First-principles data

crystal	case	theory	remark	energy required to remove the N atom to a free neutral atom at fixed defect charge +2 [eV]	binding energy (positive if bound) relative to a free N atom (Fermi level at mid-gap of orthorhombic HfO2) [eV]
O vacancy with added N near the interface of orthorhombic HfO2(100) on amorphous SiO2	d = 0.7 Å from interface 1, in the o-HfO2 region	HSE	one site in one model; a lower state of another sort isn't counted; not checked against measurements	1.99	2.85